Computed values

rhombohedral InGaO3 (space group R32), (11-20) plane strained biaxially by -1.5%, remaining dimensions unchanged
functional: DFT (PBE)
CBM effective mass: 0.18 m₀